At the PBEsol level, the (100) surface of orthorhombic ZnGeN2 (Pna21) (5.4 Å film) shows a theoretical electronic band gap of 1.6 eV. As measured, bulk ZnGeN2 (Pna21) has a band gap of 3.2 eV.